First-principles data

When CuCdZnO$_{3}$ (P-3m1) is calculated with PBEsol, the calculated energy gap is 0.00 eV.
We ran HSEsol on SrZrSi$_{2}$O$_{7}$ (C2) and found that its calculated energy gap is 6.41 eV.
When V$_{3}$C$_{4}$ (Immm) (constrained to the V$_{3}$B$_{4}$ lattice) is calculated with HSE06, the calculated energy gap is 0.00 eV.
When ZrVO$_{4}$ (Pc) is calculated with PBEsol+SOC, the calculated energy gap is 0.00 eV.
When ordered Ga$_{0.25}$In$_{0.75}$As$_{0.75}$Sb$_{0.25}$ (Cm) is calculated with HSE06, the calculated energy gap is 0.39 eV.
We ran PBEsol on Al3NPAs (P3m1) (at 8 GPa) and found that its calculated energy gap is 0.00 eV.
We ran PBEsol+DMFT on Ti$_{5}$Cu$_{3}$ (P-4m2) and found that its calculated energy gap is 0.00 eV.
When CaMg$_{2}$P$_{2}$ (P-3m1) (-1.2% [0001] uniaxial strain) is calculated with B3PW91, the calculated energy gap is 2.46 eV.
When KIF$_{2}$ (P6$_{3}$/mmc) ((10-10) biaxial strain, ε = -1.5%) is calculated with HSE06, the calculated energy gap is 3.05 eV.
When Rh$_{4}$AgLi (Pmmm) (sheared by +3.6% between the [010] and [001] axes) is calculated with r²SCAN, the calculated energy gap is 0.00 eV.
When ordered Mg$_{0.5}$Cd$_{0.25}$Zn$_{0.25}$O (P-4m2) (+0.5% [001] uniaxial strain) is calculated with HSE06, the calculated energy gap is 2.92 eV.
When ordered Ga$_{0.75}$Al$_{0.25}$As$_{0.5}$Sb$_{0.5}$ (Pmm2) ((100) biaxial strain, ε = -0.8%) is calculated with rev-vdW-DF2, the calculated energy gap is 0.00 eV.
When LaRhAs (I4$_{1}$md) is calculated with HISS, the calculated energy gap is 0.00 eV.
When ordered Sr$_{0.5}$Ca$_{0.5}$LaPt$_{4}$ (C2/m) is calculated with HSE06, the calculated energy gap is 0.00 eV.
We ran HSE06 on Zr$_{5}$Cd (Cmmm) and found that its calculated energy gap is 0.00 eV.
We ran HSE06 on LaNi$_{3}$Zn$_{2}$ (Cmmm) and found that its calculated energy gap is 0.00 eV.
In experiments on Al2S3 (α, P61), the band gap is 4.1 eV (300 K). When Al2S3 (R-3) is calculated with r²SCAN, the calculated energy gap is 2.71 eV.
When Zn2Sb2O7 (C2/m) is calculated with HSE06, the calculated energy gap is 3.57 eV.
We ran HLE17 on Y$_{3}$PdAl$_{3}$Ge$_{2}$ (P-62m) and found that its calculated energy gap is 0.00 eV.
When BaSeS (Cmcm) is calculated with HSE06+D3, the calculated energy gap is 1.94 eV.
When NbMo (Cmmm) is calculated with PBEsol+DMFT, the calculated energy gap is 0.00 eV.
When AgCuAl$_{2}$Se$_{4}$ (I-42m) is calculated with HISS+SOC, the calculated energy gap is 2.23 eV.
We ran r2SCAN+D3(BJ)-ATM on LuScNb2O8 (Cm) (on the lattice of LuAlNb2O8) and found that its calculated energy gap is 3.66 eV.
When Sr$_{2}$Y$_{2}$AgAuSe$_{6}$ (Amm2) is calculated with HISS, the calculated energy gap is 2.49 eV.